Calculated properties

compound; space group; case; functional; remark; result; observed
rhombohedral KSn4P3O12; R3c; (0001) plane strained biaxially by +2.4%; DFT (PBEsol); doubtful: the cells may differ in a second way, such as a distortion that only some of them made, so their differences needn't come from the stated change; hole mass (harmonic mean over directions) 2.078 m_e; -
rhombohedral GaGeInO4; R3m; -; DFT-LDA; -; hole mass (harmonic mean over directions) 3.179 m_e; -
MgZnW2O8; P2; -1.2% uniaxial strain along [001]; DFT (PBEsol); -; "hole mass (harmonic mean over directions) 2.352 m_e; energy relative to the unstrained cell 1.122 meV/atom; uniaxial stress, positive in tension -2.546 GPa"; -
monoclinic rubidium hydroxide; P21/m; -; r2SCAN meta-GGA; -; hole mass (harmonic mean over directions) 2.027 m_e; -
TiO2; P3121; +1% uniaxial strain along [11-20], other dimensions held; DFT (PBE); doubtful; hole mass (harmonic mean over directions) 1.674 m_e; unstrained TiO2 (anatase, I41/amd): hole mass = 0.8 m_e
cubic Mg3ZnO4; Pm-3m; [001]–[110] shear strain: +1.5%; WC; doubtful; hole mass (harmonic mean over directions) 0.941 m_e; -
CdSnO3; C2/m; +2.4% uniaxial strain along [010]; DFT (PBE); -; "hole mass (harmonic mean over directions) 2.415 m_e; energy relative to the unstrained cell 4.064 meV/atom; uniaxial stress, positive in tension 3.758 GPa"; -
monoclinic Y2Sc3GaN6; Cm; -; DFT (PBEsol); -; hole mass (harmonic mean over directions) 0.496 m_e; -
hexagonal Al2NP; P-6m2; -; optB88-vdW; doubtful: it relaxed to a cell whose proportions differ from the given one's by over 8%; hole mass (harmonic mean over directions) 1.466 m_e; -
hexagonal K3Li3Bi2; P-6m2; -; DFT (PBEsol); doubtful: the gap is so narrow that the bands may be inverted; hole mass (harmonic mean over directions) 0.172 m_e; -
CsAu3O2; P-3m1; -; r2SCAN meta-GGA; -; hole mass (harmonic mean over directions) 0.589 m_e; -
rhombohedral As2Te2S; R3m; -; DFT-LDA; doubtful: the gap is so narrow that the bands may be inverted; hole mass (harmonic mean over directions) 0.036 m_e; -
thortveitite-type indium disilicate; -; (001) plane strained biaxially by +2%; DFT (PBEsol); doubtful; hole mass (harmonic mean over directions) 4.591 m_e; -
tetragonal zirconium titanate; P-4m2; pressure: 2.5 GPa; DFT (PBE); doubtful; hole mass (harmonic mean over directions) 1.176 m_e; -
Al2TeSe; R3m; -; PBE+D3(BJ); -; "hole mass (harmonic mean over directions) 0.329 m_e; shear modulus (Hill average) 17.05 GPa; Young's modulus (Hill average) 42.57 GPa; elastic constant C11 80.82 GPa; elastic constant C12 20.91 GPa"; -
monoclinic NaLiAl2O4; Pc; +2% equibiaxial strain in (100), other strain components zero; WC; -; hole mass (harmonic mean over directions) 2.622 m_e; -
trigonal selenium; -; -; rVV10; -; hole mass (harmonic mean over directions) 0.296 m_e; hole mass = 1.4 m_e (trigonal, density-of-states)
rhombohedral sodium indate; R-3m; -; revPBE+D3; doubtful; hole mass (harmonic mean over directions) 1.642 m_e; -
monoclinic Ga3AlP3As; Cm; -1.5% [010] uniaxial strain; DFT (PBEsol); -; "hole mass (harmonic mean over directions) 0.200 m_e; energy relative to the unstrained cell 2.039 meV/atom; uniaxial stress, positive in tension -1.984 GPa"; -
matlockite-type bismuth oxybromide; -; +1.5% strain along [100], no Poisson relaxation; DFT-LDA; doubtful; hole mass (harmonic mean over directions) 1.125 m_e; -
monoclinic HgZn3Se4; Cm; with the lattice vectors of HgZn3S4; DFT (PBEsol); doubtful: the cells may differ in a second way, such as a distortion that only some of them made, so their differences needn't come from the stated change; hole mass (harmonic mean over directions) 0.515 m_e; -
SrAl2ZrO6; P4/mmm; -; r2SCAN+D3(BJ); -; hole mass (harmonic mean over directions) 0.815 m_e; -
MgCdIn4S8; F-43m; -; DFT (PBE); doubtful; hole mass (harmonic mean over directions) 1.167 m_e; -
trigonal Sc2InN3; P-3m1; [0001]–[1-100] shear strain: +2.4%; DFT (PBE); -; "hole mass (harmonic mean over directions) 0.416 m_e; energy relative to the unstrained cell 2.339 meV/atom; shear stress 2.601 GPa"; -
monoclinic SnSi2O6; C2; -2.25% equibiaxial strain in (001), other strain components zero; DFT (PBE); -; hole mass (harmonic mean over directions) 2.977 m_e; -
tetragonal ZnSnO2; P4mm; -; PBEsol+D3(BJ); doubtful; hole mass (harmonic mean over directions) 0.990 m_e; -
rhombohedral GeScSbTe4; R3m; -; r2SCAN meta-GGA; doubtful: the gap is so narrow that the bands may be inverted; hole mass (harmonic mean over directions) 0.246 m_e; -
CuAu-ordered AlGaN2; P-4m2; -; PW91; -; hole mass (harmonic mean over directions) 0.524 m_e; -
rhombohedral thallium arsenic selenide; R3m; -; r2SCAN meta-GGA; -; hole mass (harmonic mean over directions) 0.447 m_e; -
monoclinic GeSn2N4; P21/m; -1.5% [001] uniaxial strain; r2SCAN meta-GGA; doubtful; hole mass (harmonic mean over directions) 7.030 m_e; -
orthorhombic Sc5In3N8; Pmm2; +0.8% [010] uniaxial strain; PW91; doubtful; hole mass (harmonic mean over directions) 0.428 m_e; -
trigonal InScAl2N4; P3m1; -; DFT (PBE); -; "hole mass (harmonic mean over directions) 0.738 m_e; shear modulus (Hill average) 70.35 GPa; Young's modulus (Hill average) 183.3 GPa; elastic constant C11 255.9 GPa; elastic constant C12 104.1 GPa"; -